First-principles data

r²SCAN predicts that the (10-10) surface of Ti5Ga3O [P63/mcm] (slab: large) has a fluorine adsorption energy calculated with the r²SCAN functional of -3.025 eV.

r²SCAN predicts that a (103) slab of Hf$_2$TiN [#71] has a fluorine adsorption energy calculated with the r²SCAN functional of -2.642 eV.

r²SCAN gives Ti$_8$C$_3$N$_4$ [#12] a fluorine adsorption energy calculated with the r²SCAN functional of -1.946 eV.

r²SCAN predicts that a (20-1) slab of Er$_2$FeSi$_2$ [#12] has a fluorine adsorption energy calculated with the r²SCAN functional of -2.785 eV.

r²SCAN gives the (10-10) surface of UNi6Ge4 [P-6m2] a fluorine adsorption energy calculated with the r²SCAN functional of -1.197 eV.

r²SCAN gives a (130) slab of HfCoZn [#63] a fluorine adsorption energy calculated with the r²SCAN functional of -2.364 eV.

r²SCAN predicts that Zr$_3$ON [#12] (slab: large) has a fluorine adsorption energy calculated with the r²SCAN functional of -2.567 eV.

r²SCAN gives a (110) slab of Nb$_3$Te [#223] a fluorine adsorption energy calculated with the r²SCAN functional of -2.645 eV.

r²SCAN gives a (10-11) slab of Cu$_{17}$Sn$_2$ [#166] a fluorine adsorption energy calculated with the r²SCAN functional of -0.732 eV.

r²SCAN gives NiCu4Al5 [C2/m] (remark: −1.87 eV and −1.80 eV on other faces) a fluorine adsorption energy calculated with the r²SCAN functional of -2.088 eV.

r²SCAN predicts that the (10-17) surface of Hf2Ta2C3 [R-3m] (slab: large) has a fluorine adsorption energy calculated with the r²SCAN functional of -2.371 eV.

r²SCAN gives the (001) surface of Hf11N12 [P-1] a fluorine adsorption energy calculated with the r²SCAN functional of -2.371 eV.

r²SCAN predicts that a (010) slab of La$_2$Ni$_2$Au [#65] has a fluorine adsorption energy calculated with the r²SCAN functional of -2.044 eV.

r²SCAN predicts that the (110) surface of Rh2TaGa [Fm-3m] (slab: large) has a fluorine adsorption energy calculated with the r²SCAN functional of -2.29 eV.

r²SCAN predicts that the (001) surface of Ti3W [P21/m] has a fluorine adsorption energy calculated with the r²SCAN functional of -2.629 eV.

r²SCAN gives a (100) slab of Ti$_8$ON$_4$ [#115] a fluorine adsorption energy calculated with the r²SCAN functional of -2.816 eV.

r²SCAN gives a (001) slab of ε1-Cu$_3$Ge [#59] a fluorine adsorption energy calculated with the r²SCAN functional of -0.20 eV.

r²SCAN predicts that Ta2AlC MAX phase [P63/mmc] has a fluorine adsorption energy calculated with the r²SCAN functional of -1.991 eV.

r²SCAN predicts that a (11-21) slab of Ti$_2$Ge [#189] has a fluorine adsorption energy calculated with the r²SCAN functional of -3.186 eV.

r²SCAN gives a (100) slab of YZr$_5$N$_4$ [#12] a fluorine adsorption energy calculated with the r²SCAN functional of -2.497 eV.

r²SCAN predicts that a (110) slab of Ti$_5$Te$_4$ [#87] has a fluorine adsorption energy calculated with the r²SCAN functional of -1.704 eV.

r²SCAN predicts that a (010) slab of Ho$_2$Ni$_2$Pb [#65] has a fluorine adsorption energy calculated with the r²SCAN functional of -2.745 eV.

r²SCAN predicts that a (131) slab of ordered TiGa$_{1.5}$Al$_{0.5}$ [#65] has a fluorine adsorption energy calculated with the r²SCAN functional of -1.733 eV.

r²SCAN gives the (111) surface of L12 PdCu3 [Pm-3m] a fluorine adsorption energy calculated with the r²SCAN functional of -0.429 eV.